Formula & Symmetry & Case & Method & Remark & Density of states within about 0.2 eV of the Fermi level [states/eV per atom] \\
\hline
Rb & - & (001)-oriented slab, about 11 Å thick, with In for the outermost Rb & MS-B86bl & doubtful & 1.073 \\
Zr-Rh-Cu-In compound ZrRhCuIn & F-43m, #216 & (110) surface, 4.5 Å film & WC & - & 1.228 \\
Ta2CSeTe & P3m1, #156 & free-standing 2D crystal, 1 layer & LDA & - & 0.192 \\
Sc-Hf-Au compound ScHfAu4 & C2/m, #12 & (010) surface, 7.0 Å film & HSE12s & - & 0.378 \\
Rh-Pd compound Rh2Pd & P-3m1, #164 & (0001) surface, 6.6 Å film & HISS+SOC & - & 0.855 \\
Y-Pd-Sn compound Y2Pd4Sn & R-3m, #166 & (10-11) surface, 11.6 Å film & TM & - & 0.557 \\
TaW2S3Se3 & Cm, #8 & - & mBEEF & - & 0.323 \\
Ru2Rh2NiAl5 & - & (110) film, about 8 Å thick & PBEsol & - & 0.535 \\